crystal; symmetry; functional; result
K1 Na3 O5 Tc1; C2/m; r2SCAN; average technetium spin moment with its induced spin polarisation included 1 μ_B
K3 S1 Sb1 Se3; R3c; r²SCAN+rVV10; "E_hull 1 meV/atom; crystal binding energy relative to isolated atoms 3.13 eV per atom; density 3.43 g cm⁻³; formation energy per atom including spin-orbit coupling -1.037 eV per atom"
C1 N1 Sc6 Sn2; P4/mmm; r2SCAN; "bare plasma frequency ωpl 3.18 eV; RMS Fermi velocity 3.61 ×10⁵ m/s; ρ0λ product 17.6 ×10⁻¹⁶ Ω m²; ωp,min 2.97 eV; largest principal plasma frequency 3.29 eV; resistivity–mean free path product along the best axis 16.5 ×10⁻¹⁶ Ω m²"
Ge2 I6 V1; C2/m; r²SCAN+U+rVV10; "electron effective mass along [010] 0.29 m0; electron effective mass me* at 18° from the (001) normal 0.90 m0; me* (18° from [100]) 3.6 m0"